{"formula": "HfZnO3", "sg": "R3c, No. 161", "xc": "DFT-PBEsol", "mean electronic dielectric constant ε_∞": 4.831, "directionally averaged long-wavelength refractive index": 2.198, "birefringence (n_e − n_o)": -0.032}
{"formula": "Al4AsSb3", "sg": "I-42m, No. 121", "xc": "DFT-r2SCAN", "mass per unit volume [g/cm³]": 4.110, "mean nearest-neighbor separation [angstrom]": 2.557, "a [angstrom]": 6.053, "c-axis lattice parameter [angstrom]": 12.09, "average distance from Al to its 4 nearest neighbors [angstrom]": 2.622}
{"formula": "HfZr5Rh4Cu2", "sg": "I4mm", "xc": "PET-MAD-S 1.6 (machine-learned potential)", "Voigt–Reuss–Hill shear modulus [GPa]": 19.02, "modulus of elasticity (Hill average) [GPa]": 54.39, "Γ-point frequency of the computational cell's topmost phonon branch [cm-1]": 190.9, "E_mix (ref. Hf3Rh2Cu and Zr3Rh2Cu, both P4/mmm) [meV atom⁻¹]": 1.555, "ν_H": 0.430, "aggregate compressional wave velocity V_P [km/s]": 4.095}
{"formula": "CaGe4O9", "sg": "C2, No. 5", "case": "+0.5% isotropic strain within the (010) plane", "xc": "DFT-PBEsol", "energy relative to the unstrained structure [meV atom⁻¹]": 0.373, "mean biaxial stress (tension positive) [GPa]": 0.987}
{"formula": "Li2BeSi", "sg": "F-43m", "xc": "DFT-r2SCAN", "heat of formation [eV atom⁻¹]": -0.19}
{"formula": "W3TiSi8", "sg": "P4/mmm", "xc": "PET-OMAD-S (machine-learned potential)", "elastic constant C44 [GPa]": 163.2, "ν_H": 0.199, "aggregate compressional wave velocity V_P [km/s]": 6.714, "transverse elastic wave velocity in the polycrystal [km/s]": 4.116, "Debye temperature from elastic constants [K]": 568.3}
{"formula": "C5N4", "sg": "R3c", "xc": "r²SCAN+D3(BJ)", "heat of formation [eV atom⁻¹]": 0.69}
{"formula": "ZnPd5", "sg": "Cmmm, No. 65", "xc": "r²SCAN+rVV10", "DOS within ~0.2 eV of E_F [states/eV per atom]": 0.973}
{"formula": "YAl2S3", "sg": "P-3m1", "xc": "TM", "V/N [A^3/atom]": 17.5}
{"formula": "MgCaSe2", "sg": "P4/mmm, No. 123", "xc": "DFT-PBEsol", "electron effective mass [mₑ]": 0.28}
{"formula": "NbVW", "sg": "P3m1", "xc": "DFT-PBEsol", "direction-averaged ρλ [10⁻¹⁶ Ω m²]": 5.766, "product of resistivity and electron mean free path in the ab plane [10⁻¹⁶ Ω m²]": 5.734, "(ρλ)_c [10⁻¹⁶ Ω m²]": 5.833, "ν_H": 0.389, "aggregate compressional wave velocity V_P [km/s]": 5.055, "transverse elastic wave velocity in the polycrystal [km/s]": 2.158}
{"formula": "BaPO3", "sg": "Fm-3m", "xc": "QSGW", "computed minimum direct band gap [eV]": 3.739}
{"formula": "AgYSe2", "sg": "C2/m, No. 12", "case": "+0.5% isotropic strain within the (010) plane", "xc": "DFT-r2SCAN", "ε(0)": 13.6}
{"formula": "Sn2CGe", "sg": "P63mc, No. 186", "case": "-2.4% isotropic strain within the (10-10) plane", "xc": "DFT-HSE06", "computed electronic band gap [eV]": 0.00}
{"formula": "CdS", "sg": "R3m, No. 160", "xc": "DFT (LDA)", "remark": "doubtful: it includes the strain energy of another functional's geometry", "heat of formation [eV atom⁻¹]": -0.66, "expt.": "CdS (P63mc): formation enthalpy -144 kJ/mol (298 K)"}
{"formula": "YAuC2", "sg": "Amm2", "case": "on the lattice of YRhC2", "xc": "DFT-r2SCAN", "mean nearest-neighbor separation [angstrom]": 1.878, "mean Au-site bond distance (CN = 4) [angstrom]": 2.094}